With HSE06, we obtain for Cs5AuPoO2 [#123] a theoretical least direct gap of 2.15 eV, a theoretical band gap with spin-orbit coupling of 1.91 eV and a theoretical least direct gap with spin-orbit coupling of 1.93 eV.